Calculated properties

At the CCSD(T)//ωB97X-D3(BJ) level, the reaction TiF(NH2)(g) + e⁻ → Ti(NH2)⁺(g) + F⁻(g) + e⁻ (remark: not checked against measurements) shows a thermochemical threshold at 0 K of 9.58 eV.
According to HSE06-D3(BJ)//r²SCAN+rVV10, the ligand transfer F* + HI → I* + HF, which hands I to a top In atom (originally bonded to 3 O and 3 F) on fluorinated bixbyite In2O3(111), with 3.4 F per nm² (1.78 nm² cell) (remark: r2SCAN+rVV10 missed its lab check on barriers) has an intrinsic activation energy (relative to the adsorbed reactant) of 0.54 eV, a TS energy relative to separated reactants of 0.18 eV, a reverse barrier from the adsorbed products of 2.18 eV and a highest overall barrier between any state and a later state, with the desorption step counted of 1.03 eV.
According to r²SCAN, an O atom (neighbours Ga at 1.85 Å (which has 4 O), Ga at 1.93 Å (5 O), Ga at 1.99 Å (5 O); 1.76 Å from the defect) at an O vacancy (charge +1; the missing O was bonded to 3 Ga; nearest metals Ga at 1.5 Å, Ga at 2.4 Å, Ga at 2.7 Å, Ga at 2.8 Å and Ga at 3.1 Å) in amorphous ternary oxide containing indium and gallium in a mole ratio of 1 to 5 (remark: not checked against measurements; a learned potential made the glass; it may ionize in a larger cell; this form is never the stable one in HSE06) has an oxygen-17 isotropic hyperfine coupling (HFC) of -60.8 MHz, a smallest-magnitude principal component of the oxygen-17 hyperfine interaction of -54.6 MHz, a ¹⁷O hyperfine tensor eigenvalue of second-largest magnitude of -54.6 MHz and a ¹⁷O hyperfine coupling A_zz (largest-magnitude principal value) of -73.0 MHz.
According to LAK on r²SCAN geometries, an O atom (bonded to 3 In and 1 Ga; 3.31 Å from the defect) at interstitial H (charge -1; as a hydroxyl; nearest metals In at 2.7 Å, In at 2.7 Å, In at 2.9 Å, In at 3.0 Å and Ga at 3.0 Å) in amorphous multicomponent oxide with In, Ga and Zn cations in a mole ratio of 3:1:1 (remark: such values missed their lab check; a learned potential made the glass; metals trap two of the electrons, and in HSE06 such forms are almost never as stable as charge +1) has a ¹⁷O quadrupolar coupling constant C_Q of -1.30 MHz.
At the HSE level, interstitial Cl in amorphous InGaZnO4 of low density (5.53 g/cm³) (Fermi level at the conduction band minimum, against ½Cl2) (remark: a learned potential made the glass; not checked against measurements) shows a formation energy spread (1σ) over sites at charge -1 of 0.34 eV.
According to HSE, the H adatom on free-standing monolayer GeSe (puckered) (remark: one charge is never the lowest in HSE06 (negative U); such values missed their lab check) has an ε(+/0) − E_v of 1.19 eV, an E_c − ε(+/0) of 0.71 eV, a position of the +1/0 defect transition level relative to E_vac of -3.92 eV, an ε(0/-) − E_v of 0.79 eV, an E_c − ε(0/-) of 1.12 eV and a position of the 0/-1 defect transition level relative to E_vac of -4.33 eV.
According to ωB97M-V without VV10//ωB97X-D3(BJ), gaseous SnCl4(SMe2) (name: tetrachloro(dimethyl sulfide)tin) has a magnitude of the dipole moment of 6.26 D.
At the harmonic transition-state theory on optB88-vdW//rev-vdW-DF2 level, the reaction Ni(CH2CHCH2)(Cp)* → Ni(CH2CHCH2)* + (Cp)* on Ni/Si-terminated NiSi(010) (axes b < a < c) (remark: the same calculation in rev-vdW-DF2 missed its lab check on barriers; the path may rise further; only an estimate, as no saddle converged) shows a log10(k_1/s⁻¹), forward step, T = 200 °C of 11.5, a log10(k_1/s⁻¹), forward step, T = 300 °C of 11.6, a log10(k_1/s⁻¹), forward step, T = 400 °C of 11.8, a log10 k_b (s⁻¹ per site, unit coverages) at 300 °C of -5.0 and a log10 of the reactive sticking probability at 300 °C of 0.0.
At the DD-RSH-CAM level, Pt_Cd in zinc-blende CdTe in F-43m shows a most positive stable charge of 1 e.
At the r²SCAN ΔSCF on r²SCAN+rVV10 geometries level, an N atom (bonded to N and C, and to Si of the surface) of intact adsorbed benzotriazole on unpassivated silicon (100) in the p(2×2) tilted-dimer structure (0.85 nm⁻² coverage) (remark: not checked against measurements) shows an initial-state part of the N 1s shift (relative to N bonded to N and C in gaseous benzotriazole) of 3.25 eV.
At the DD-r²SCAN + one-dimensional multiphonon theory with HSE06 coupling level, W_i in wurtzite GaN (spin magnetic moments of 1 and 0 μB in charge states +1 and 0, respectively) (remark: the same atoms are lower as another defect; other routes probably dominate; such values missed their lab check badly, and real capture can be far faster) shows an electron capture cross-section σ_n at 300 K via direct multiphonon emission, defect charge q = +1 before capture of 1.3e-15 cm².
According to LAK on r²SCAN geometries, an O atom (bonded to 1 In and 3 Zn; 3.57 Å from the defect) at an O vacancy holding one H (charge +1; as H on metal; the missing O was bonded to 1 In and 3 Zn; nearest metals Zn at 1.9 Å, Zn at 2.0 Å, Zn at 2.2 Å, In at 2.4 Å and Zn at 3.0 Å) in amorphous In-Zn oxide (In:Zn = 1:1) (remark: such values missed their lab check; a learned potential made the glass; the sign means little, as η is near 1) has a ¹⁷O quadrupolar coupling constant C_Q of -2.83 MHz.